Computed values

Q: What does r2SCAN give for an O atom (bonded to 1 Ga and 2 Zn; 2.96 Å from the defect) at an O vacancy holding one H (charge -1; as H on metal; the missing O was bonded to 3 In and 1 Zn; nearest metals Zn at 1.6 Å, In at 1.9 Å, In at 2.4 Å, In at 2.4 Å and Ga at 3.5 Å) in amorphous InGaZnO<sub>4</sub> (remark: such values missed their lab check; a learned potential made the glass; metals trap two of the electrons, and in HSE06 such forms are almost never as stable as charge +1)?
A: The C_Q (e²qQ/h) of ¹⁷O is 5.31 MHz and the quadrupole asymmetry parameter η is 0.38.